First-principles data

Q: What does r2SCAN+U, at the ground state's structure give for cesium calcium fluoride (Cs2CaF4) (I4/mmm)?
A: The predicted Ce³⁺ 5d level position below the host CBM is 1.11 eV.

Q: What does DD-r2SCANH with spin-orbit coupling give for Ag2Al2Se3S (C2)?
A: The calculated energy gap is 2.99 eV.

Q: What does the study of adsorption in HSE06 (starting from r2SCAN+rVV10's structures) give for the (11-20) facet of Cu4S3I (P3m1) (slab: large)?
A: The HSE06 adsorption energy of CO is -0.50 eV.

Task: estimate the DFT (r2SCAN) result for V4InGaC2 (P-6m2).
Answer: theoretical density 6.84 g/cm3, energy above the convex hull of competing phases 6 meV per atom, energy of cohesion 5.40 eV per atom and density of states at the Fermi level 0.61 per eV per atom

Task: estimate the vdW-DF3-opt2 result for CsSbCl4 (C2/m).
Answer: calculated smallest valence-to-conduction band separation at the same k-point 3.57 eV

Task: estimate the hybrid DFT (HSE06) result for LaYTe3 (Pnma) (carriers: holes).
Answer: HSE06 hole effective mass along the lightest direction 0.52 m₀, HSE06-calculated hole mass m_h along the highest-mass direction 1.07 m₀, assured m*_DOS,h (HSE06) 0.64 m₀, valence-band N_v*K* at the HSE06 level 1.0, assured hole Fermi surface complexity factor (HSE06) 1.0 and smallest HSE06 direct gap between the top two valence bands near the band edge 0.18 eV

Q: What does LDA against the same mixture relaxed again give for ScGe2 (Cmcm) (compare: mixture)?
A: The LDA energy relative to the mixture of competing phases is -51 meV per atom.

Q: What does r2SCAN+rVV10 give for the (001) surface of Ag2MgGeTe4 (I-42m)?
A: The ionization potential is 5.17 eV.

Q: What does DFT (r2SCAN) give for Hg3OCl4 (P213)?
A: The theoretical density is 6.24 g/cm3, the energy above the convex hull of competing phases is -8 meV per atom and the energy of cohesion is 1.89 eV per atom.

Q: What does r2SCAN+rVV10 give for calcium zinc sulfide (Ca2ZnS3) (Cc)?
A: The vertical energy gap from the conduction band edge to the next band up is 0.06 eV, the smallest energy separation to the next band among states near the valence band maximum is 0.06 eV, the lowest hole effective mass in any crystal direction is 0.55 m₀, the hole effective mass in the heaviest direction is 1.57 m₀, the splitting between the spin-up and spin-down valence band maxima is 0.00 eV and the VB1–VB2 splitting at the VBM is 0.13 eV.

Q: What does r2SCAN+D4 give for AsSe2 (C2/m)?
A: The compression modulus is 30 GPa.

Task: estimate the r2SCAN+rVV10 result for Sc3GeS2 (Immm).
Answer: compression modulus 97 GPa